Calculated properties

Calculations on a Co(0001) contact to single-layer PbI₂ with r2SCAN+rVV10 (remark: the sheet didn't stay whole) yield a Wad (unrelaxed) of 1.123 J m⁻², an interface distance d of 2.506 angstrom, a contact work function of 4.916 eV and a shift of the vacuum level caused by the 2D overlayer of -0.397 eV.

With DFT-r2SCAN, we obtain for N_Ge or N_Si substitutional defect at the C49-TiSi₂(010)/Si₀.₅Ge₀.₅(001) interface (2D concentration of 1.62×10¹⁴ atoms per cm²) (remark: another sort of site lies lower; an idealized interface; this method failed its lab check) a segregation energy from bulk Si₀.₅Ge₀.₅ of -2.50 eV, an E_seg (bulk C49-TiSi₂ → interface) of -2.27 eV, a partition energy between C49-TiSi₂ and Si₀.₅Ge₀.₅ (E in C49-TiSi₂ minus E in Si₀.₅Ge₀.₅) of -0.23 eV and a ΔSBH for electrons (doped − undoped) of -0.02 eV.

Calculations on SrO₂(001) [I4/mmm] grown on ZrO₂(001) [P4₂/nmc] with r2SCAN+rVV10 with HSE06 band edges yield a valence band offset of SrO₂ with respect to ZrO₂ of 0.37 eV and a conduction band offset of SrO₂ with respect to ZrO₂ of -0.62 eV.

With r2SCAN with HSE06 band edges, we obtain for GaN(0001̄) with a Hf₃Rh₅ overlayer (remark: this method failed its lab check) an electron barrier height of 1.08 eV and a hole barrier height of 2.07 eV.

With DFT-r2SCAN, we obtain for the crystalline W₃Ta/amorphous HfO₂ interface, interfacial oxygen 2 nm⁻² (remark: a learned potential made the glass; this method failed its lab check) an effective metal work function of 3.938 eV.

With r2SCAN+rVV10, we obtain for the NbB(010)–Ru(0001) interface a reversible work per unit area to separate the interface into two free surfaces of 5.13 J m⁻², a work of adhesion (capped at twice the metal surface energy) of 5.13 J m⁻², a wetting angle θ of 54 deg and an interface spacing of 2.17 angstrom.

Calculations on YPd₃(110) [Pm3̄m] on a Gd₂Ti₂O₇(110) [Fd3̄m] substrate with r2SCAN+rVV10 with HSE06 band edges (remark: this method failed a lab check: a barrier's change between two metals on one substrate; 4f levels left out) yield an electron barrier height of 0.84 eV and a hole barrier height of 3.65 eV.

Calculations on ScPt₃(100) [Pm3̄m] on a HfO₂(001) [P4₂/nmc] substrate with r2SCAN+rVV10 with HSE06 band edges (remark: this method failed a lab check: a barrier's change between two metals on one substrate) yield an electron barrier height of 1.19 eV and a hole barrier height of 5.12 eV.

Calculations on Lu₂SiO₅(201̄) [C2/c] deposited on Zr₂N₂S(0001) [P6₃/mmc] with r2SCAN+rVV10 yield a work per unit area to separate the interface into two free surfaces of 1.65 J m⁻², a closest atomic contact across the interface of 1.83 angstrom and an interface dipole potential step ΔV of -0.38 eV.

With r2SCAN+rVV10 with HSE06 band edges, we obtain for I4/mcm CuAl2(101) on Fm-3m MgO(100) (remark: this method failed a lab check: a barrier's change between two metals on one substrate) an electron barrier height of 2.65 eV and a hole barrier height of 4.05 eV.

With DFT-r2SCAN, we obtain for an interfacial In_Ge or In_Si defect in the Si₀.₅Ge₀.₅/Si(001) heterostructure (2D concentration of 1.69×10¹⁴ atoms per cm²) (remark: the alloy is an ordered stand-in) a total energy with the impurity replacing Si in the interior of Si minus that with it at the main interface site of 0.28 eV, an energy for Si-site substitution in the sixth atomic plane of Si with respect to the main interfacial site of 0.28 eV, an energy difference ΔE (substitutional site in the 3rd Si atomic plane minus main interfacial site) of 0.22 eV, an energy difference ΔE for Si-site substitution in the first Si atomic layer, measured from the main interface site of 0.12 eV, an energy on the Si site in the first atomic layer of Si₀.₅Ge₀.₅ relative to the main interface site of 0.11 eV and a site energy when replacing germanium in the second atomic layer of Si₀.₅Ge₀.₅, with the main interface site taken as zero of 0.06 eV.

Calculations on Pnma MoGe2(001) on P63/mmc Zr(10-10) with r2SCAN+rVV10 yield a work per unit area to separate the interface into two free surfaces of 4.14 J m⁻², a closest atomic contact across the interface of 2.63 angstrom and a ΔΦ (MoGe₂ relative to Zr) of 0.43 eV.